According to GGA-PBEsol, PtCePO [P4/nmm] has a R(589 nm) of 30.82 %, a real refractive index (589 nm) of 1.485, an optical constant k at λ = 589 nm of 1.553 and an optical constant k at λ = 193 nm of 1.568.
At the MS1 level, MgTe$_{2}$O$_{5}$ [C2/c] shows a m$_{e}$* of 0.59 m₀.